Computed values

- amorphous In-Ga-Zn oxide (In:Ga:Zn = 4:2:3), In atom (bonded to 5 O; 3.27 Å from the defect) at an O vacancy holding one H (charge +1; as H on metal; the missing O was bonded to 1 In, 1 Ga and 1 Zn; nearest metals Ga at 2.0 Å, Zn at 2.0 Å, In at 2.2 Å, In at 3.2 Å and In at 3.3 Å): r²SCAN (remark: such values missed their lab check, which had only other elements; a learned potential made the glass; includes a lasting rearrangement of the glass) ¹¹⁵In quadrupolar coupling constant C_Q -208 MHz, quadrupolar asymmetry parameter η_Q 0.87
- amorphous ternary oxide containing indium and gallium in a mole ratio of 3 to 1, In atom (bonded to 6 O at 2.10 to 2.25 Å), quenched sample no. 3, free of defects: r²SCAN (remark: such values missed their lab check, which had only other elements; a learned potential made the glass) ¹¹⁵In quadrupolar coupling constant C_Q 134 MHz, quadrupolar asymmetry parameter η_Q 0.52